{"compound": "adsorbed niobium cluster of 6 atoms on clean GaAs(110)", "system": "lowest-energy geometry found, no chemical reaction with the support", "method": "r2SCAN+rVV10", "remark": "this method missed its lab check; an atom lies within the surface; a larger cell may hold a lower, longer shape; rests on an intact structure that is metastable against reacting with the surface", "energy gain per atom on clustering of isolated adatoms (positive if clustering is favorable) [eV]": 1.06, "ΔE for detaching one adatom to infinite separation on the surface [eV]": 0.93, "E_form per atom (vs. bulk metal) [eV]": 1.43, "energy released per atom on forming the adsorbed cluster from free gas-phase atoms (positive if exothermic) [eV]": 5.33, "fragmentation energy, N → 4 + 2 atoms, both fragments adsorbed [eV]": 1.99, "fragmentation energy, N → 3 + 3 atoms, both fragments adsorbed [eV]": -0.76}